formula  symmetry  case  theory  remark  result
bcc Na  -  strained +6.75% in shear between [110] and [001]  GGA-PBEsol  doubtful  mean nearest-neighbour (NN) spacing 3.499 Å; minimum first-shell distance around Na 3.499 Å; longest Na bond length in the first coordination shell 3.728 Å
2H-ZnS  -  biaxially strained by +3% in the (0001) plane, cell otherwise fixed  GGA-PBEsol  -  mean nearest-neighbour (NN) spacing 2.352 Å; minimum first-shell distance around Zn 2.352 Å; longest Zn bond length in the first coordination shell 2.368 Å
HfTaC  P3m1  keeping the HfMoC lattice  GGA-PBEsol  -  mean nearest-neighbour (NN) spacing 2.180 Å; mean distance d_avg of the 3 nearest atoms from the Ta site 2.158 Å
CaCd₂As₂  P-3m1  keeping the CaCd₂Sb₂ lattice  GGA-PBEsol  -  mean nearest-neighbour (NN) spacing 2.909 Å; mean distance d_avg of the 7 nearest atoms from the As site 3.019 Å
GaBP₂  P3m1  biaxially strained by +2% in the (0001) plane, cell otherwise fixed  GGA-PBEsol  -  mean nearest-neighbour (NN) spacing 2.094 Å; minimum first-shell distance around Ga 2.270 Å; longest Ga bond length in the first coordination shell 2.349 Å
BaCd₂As₂  P-3m1  keeping the BaCd₂P₂ lattice  GGA-PBEsol  -  mean nearest-neighbour (NN) spacing 2.766 Å; mean distance d_avg of the 4 nearest atoms from the As site 2.691 Å
AlNi  R-3m  on the lattice of AlCu  GGA-PBEsol  -  mean nearest-neighbour (NN) spacing 2.582 Å; mean distance d_avg of the 12 nearest atoms from the Ni site 2.665 Å
HfWMoC₂  R3m  keeping the TiWMoC₂ lattice  r²SCAN  -  mean nearest-neighbour (NN) spacing 2.117 Å; mean distance d_avg of the 3 nearest atoms from the Hf site 2.187 Å